compound & symmetry & case & theory & remark & surface formation energy [J/m²] \\
\hline
(100)-oriented FeB-type zirconium monosilicide surface & - & slab thickness = 13.9 Å & MACE-MPA-0 (machine-learned potential) & - & 2.20 \\
(001)-oriented orthorhombic CoNi$_2$Si$_6$ surface & Immm, #71 & slab thickness = 11.3 Å & GGA-PBEsol & - & 1.58 \\
(010)-oriented orthorhombic BaSrCuO$_3$ surface & Imm2, #44 & slab thickness = 6.0 Å & SevenNet-l3i5 (machine-learned potential) & - & 0.82 \\
(001)-oriented wolframite-type scandium orthoniobate surface & - & slab thickness = 5.1 Å & SevenNet-0+D3(BJ) (machine-learned potential) & - & 1.29 \\
osbornite (titanium mononitride) & - & (001) surface plane, slab thickness = 12.6 Å & PET-MAD-S 1.6 (machine-learned potential) & - & 1.30 \\
(11-20)-oriented rhombohedral CoNiSi$_4$ surface & R-3m, #166 & slab thickness = 7.6 Å & revPBE & doubtful: it includes the strain energy of another functional's geometry & 1.40 \\
(100)-oriented orthorhombic Ga$_4$AlP$_4$As surface & Imm2, #44 & slab thickness = 3.9 Å & PET-OMat-S (machine-learned potential) & - & 0.57 \\
(010)-oriented monoclinic CdTaVO$_6$ surface & Cm, #8 & slab thickness = 3.7 Å & CHGNet 0.3.0 (machine-learned potential) & - & 0.42 \\